Computed values

Formula & Symmetry & Method & Mean layer spacing [angstrom] \\
\hline
Hf4 S3 Se5 & Cm & PBE+D3(BJ) & 6.005 \\